a-InGaZnO4 at a low density of 5.53 g/cm³, In atom (with a share of the trapped electrons; neighbours O at 2.16, 2.19 and 2.21 Å; nearest metal Zn at 2.99 Å; 2.16 Å from the defect) at an O vacancy holding one H (charge -1; as H on metal; the missing O was bonded to 1 In, 1 Ga and 2 Zn; nearest metals Ga at 1.9 Å, Zn at 2.0 Å, In at 2.2 Å, Zn at 2.7 Å and Ga at 3.5 Å); DFT-r2SCAN (remark: a learned potential made the glass; it may ionize in a larger cell; metals trap two of the electrons, and in HSE06 such forms are almost never as stable as charge +1); ns(defect) − ns(no defect) within the same atom's sphere: 0.27